First-principles data

compound; symmetry; system; theory; remark; result
anatase (titanium dioxide); -; germanium on the titanium site (Ge(Ti)), charge +1, spin 1/2, about Cs symmetry, nucleus: O with 1 Ge at 1.88 Å and 2 Ti at 1.93 to 2.04 Å, 2.64 Å from the atom with the most spin, mean of 2 alike; DD-PBE0 on HSE06 geometries; -; "¹⁷O hyperfine coupling (Axx + Ayy + Azz)/3 -6.86 MHz; A_dip(¹⁷O) (A∥ = A_iso + 2A_dip) -8.25 MHz; eQV_zz/h at the ¹⁷O nucleus -3.77 MHz; N↑ − N↓ in the atom's Voronoi cell 0.047 electrons"
transgranular (lattice) diffusion of Ge in fcc Cu; -; -; r²SCAN; this method missed its lab check; "relative energy of substitutional Ge, referenced to the most stable Ge state there 0.00 eV; substitutional germanium–copper vacancy pair energy relative to the most stable germanium state there 0.95 eV"
Si(100)-(2×1):H with one H per dimer atom; -; "reaction HfCp(OMe)3 → Hf(C5H5)(OMe)2* + OMe* (opening one of the surface's Si-Si bonds; HfCp(OMe)3 = (cyclopentadienyl)trimethoxohafnium), surface cell area 1.18 nm²"; r2SCAN+rVV10; "this method missed its lab check on barriers; a lower path may exist"; "transition-state energy relative to the adsorbed state 2.13 eV; apparent barrier (transition state vs. separated reactants) 1.58 eV"
bare a-InGaZnO₄; -; "N atom (bonded to 2 C and Ta; one of 3 alike) of intact adsorbed Ta(NMe2)5, adsorption density 0.86 nm⁻²"; HSE06 ΔSCF on r2SCAN+rVV10 geometries; "not checked against measurements; one small patch, and a learned potential made the glass; partly dissociated, with a bond stretched by over 18%; at best metastable, as a reacted form is lower; a bond of the surface opens"; core-level N 1s binding-energy shift (relative to N bonded to 2 C and Ta in gaseous Ta(NMe2)5, 1.45, 1.45 and 2.04 Å from its heavy neighbours) 0.68 eV
acetic acid adsorbed on bare Ge(100), with buckled dimers (p(2×2)); -; associative (non-dissociative) adsorption at 0.78 nm⁻²; HSE06-D3//r2SCAN+rVV10; the same calculation in r2SCAN+rVV10 missed its lab check; adsorption energy (negative if bound) -0.94 eV
GaN in the wurtzite structure; -; (0001) film, εxx = εyy = +2%; r2SCAN+rVV10; -; "unit-cell volume per cation site 23.30 Å³; axial ratio c/a 1.581; average internal parameter u 0.3815; σ∥ (mean in-plane stress, tensile positive) 8.3 GPa"
amorphous 1:4:1 indium-gallium-zinc oxide; -; "O atom (bonded to 1 In, 1 Ga and 2 Zn; 3.66 Å from the defect) at interstitial H (charge -1; as H on metal; nearest metals Ga at 1.5 Å, Zn at 1.7 Å, Ga at 2.9 Å, Ga at 3.3 Å and Ga at 3.4 Å)"; HSE06 on r2SCAN geometries; "such values missed their lab check; a learned potential made the glass; usually not the lowest form at this charge"; C_Q (e²qQ/h) of ¹⁷O -3.21 MHz
CHC(O)CHCC(C)CC* dissociation to CCC(C)CCHC(C)O* + H* at the (101̄1) surface of ruthenium; -; -; harmonic transition-state theory on r2SCAN+rVV10//rev-vdW-DF2; the same calculation in rev-vdW-DF2 missed its lab check on barriers; "base-10 logarithm of the forward reaction rate constant in s⁻¹ at 200 °C 7.9; base-10 logarithm of the forward reaction rate constant in s⁻¹ at 300 °C 9.1; base-10 logarithm of the forward reaction rate constant in s⁻¹ at 400 °C 9.9; log10 of the reverse rate coefficient in s⁻¹ per surface site at 300 °C, for unit coverages of the reacting species 5.5"
zinc-blende GaAs; F-43m; -; PBEsol; -; Ga self-force constant (same in all directions) 9.3 eV/Å²
aqueous hydrolysis of the Si-N bond of SiF₃-N(SiH₃)₂ (Si3N4 cluster model) assisted by F⁻; -; 3 added explicit waters, c(etchant) = 1 mol/L, along the associative path; ωB97M-V/SMD//B3LYP-D4; this method missed its lab check; "Gibbs free energy change from the separated reactants to the fourth intermediate (an adduct) at 25 °C -21.2 kJ/mol; Gibbs free energy at 25 °C of adduct intermediate Int5 referenced to the infinitely separated reactants 15.2 kJ/mol; ΔG of the product complex vs. separated reactants (25 °C) -31.4 kJ/mol"
Cu2O(100) with 5.6 bridging OH per nm² (a model of copper's native oxide); -; "MoCl5 adsorbed on a full inhibitor layer of acetic acid (bound by AcOH + OH* → C2H3O2* + H2O; 5.6 per nm²), 1.43 nm² cell, gas at 10 Pa"; transition-state theory on HSE06-D3(BJ)//r2SCAN+rVV10; "not checked against measurements; its electronic state is in doubt; with estimated vibrations"; log10 θeq of the intact molecule at 400 °C, neglecting reactions -7.0
the gas-phase ligand exchange SiCl4 + Al(CH3)3 → SiCl3CH3 + Al(CH3)2Cl; -; -; ωB97M-V//ωB97X-D3(BJ); -; "Eckart tunnelling correction κ for the highest-energy TS at 100 °C 1; Eckart tunnelling correction κ for the highest-energy TS at 200 °C 1; Eckart tunnelling correction κ for the highest-energy TS at 300 °C 1; Eckart tunnelling correction κ for the highest-energy TS at 400 °C 1"
zircon-type hafnium silicate; -; aluminum on the silicon site (Al(Si)), charge 0, spin 1/2, about Cs symmetry, nucleus: O with 1 Si at 1.63 Å and 2 Hf at 2.11 to 2.30 Å, 2.79 Å from the atom with the most spin, mean of 2 alike; HSE06; a lower, rearranged state exists; "¹⁷O hyperfine coupling (Axx + Ayy + Azz)/3 -4.62 MHz; A_dip(¹⁷O) (A∥ = A_iso + 2A_dip) -5.30 MHz; eQV_zz/h at the ¹⁷O nucleus 2.94 MHz; ηQ 0.88; N↑ − N↓ in the atom's Voronoi cell 0.028 electrons; spin-up minus spin-down s occupation in the atom's PAW sphere 0.001 electrons"
MoI₄ adsorbate on Mo₃Si(110), Si-terminated; -; -; r2SCAN+rVV10//rev-vdW-DF2; the same calculation in rev-vdW-DF2 missed its lab check on binding energies; "free energy of adsorption with harmonic vibrational contributions at 200 °C and 10 Pa -2.29 eV; free energy of adsorption with harmonic vibrational contributions at 300 °C and 10 Pa -1.98 eV; free energy of adsorption with harmonic vibrational contributions at 400 °C and 10 Pa -1.68 eV"
one adsorbed In atom on the bare (110) surface of InP; -; -; transition-state theory on PBEsol with r2SCAN+rVV10's prefactor; the same calculation in r2SCAN+rVV10 missed its lab check on barriers; "Γ_hop per path in the easiest direction at 25 °C 8.5e+07 s⁻¹; Γ_hop per path in the easiest direction at 100 °C 5.9e+08 s⁻¹; Γ_hop per path in the easiest direction at 250 °C 5.4e+09 s⁻¹; Γ_hop per path in the easiest direction at 400 °C 1.8e+10 s⁻¹"
F atom transfer from adsorbed SiHF to the Si-terminated C54-TiSi₂(111) surface, leaving SiH*; -; -; optB88-vdW//rev-vdW-DF2; not checked against measurements; energy of reaction with all species adsorbed separately 0.34 eV
gas-phase elimination of atomic bromine from AsClBr⁺ yielding AsCl⁺; -; -; ωB97M-V//ωB97X-D3(BJ); not checked against measurements; dissociation energy at 0 K 2.91 eV
wurtzite aluminum nitride; -; silicon–boron defect pair (Si(Al)–B(Al)), energetically preferred configuration in each charge state; DD-r2SCAN; not checked against measurements; "(+1/0) thermodynamic transition level above the valence band edge 5.49 eV; rate of change with pressure of ET − EV for the (+1/0) level 18 meV/GPa; pressure coefficient of the energy separation from the (+1/0) level up to the CBM 26 meV/GPa"
interstitial oxygen in amorphous indium gallium zinc oxide (In:Ga:Zn = 1:3:6); -; at a site where it rests at charge 0 as a peroxide ion, with O bonded to Ga at 2.25 Å, In at 2.27 Å, and O bonded to Ga at 1.92 Å, Zn at 2.03 Å, Zn at 2.27 Å, Fermi level at the conduction band minimum, against ½O2; DD-PBE0; "a learned potential made the glass; not checked against measurements, and a related check on crystals missed; one site in one model"; "formation energy at charge 0 0.84 eV; formation energy at charge -2 -1.97 eV"
gaseous GeH4; -; name: germane; ωB97X-D3(BJ); -; "centre-to-ligand Ge–H distance 1.532 Å; smallest angle between two Ge–H bonds at the same Ge atom 109 degrees; θ_max(H–Ge–H) 110 degrees"
Cu + Ta system (two neutral atoms in free space); -; lowest state found, E(AB) − E(A) − E(B); scalar-relativistic r2SCAN; "not checked against measurements; lacks spin-orbit coupling, which matters here"; "interaction energy at a separation of 1 Å 142.6 eV; interaction energy at a separation of 1.1 Å 86.53 eV; interaction energy at a separation of 1.2 Å 52.66 eV; interaction energy at a separation of 1.3 Å 32.07 eV; interaction energy at a separation of 1.4 Å 19.50 eV; interaction energy at a separation of 1.5 Å 11.52 eV"
monoclinic HfO2; P21/c; Mn migration by the interstitial mechanism, path: the lowest for long-range travel within one plane, charge +3; PBEsol; not checked against measurements; migration energy 2.96 eV
F-atom loss on electron ionization of gaseous SiF(NH₂)₂ (products: Si(NH₂)₂⁺ + F + 2 e⁻); -; -; r2SCAN-D4//ωB97X-D3(BJ); not checked against measurements; thermodynamic threshold energy at 0 K 12.75 eV
gas-phase reaction Zn(nPr)Cl → ZnCl + nPr; -; -; PBE0-D3(BJ); the same calculation in ωB97M-V missed its lab check; "bond-breaking enthalpy at 298 K 280.5 kJ/mol; reaction entropy ΔSr (298 K, 1 bar) 167 J/(mol K)"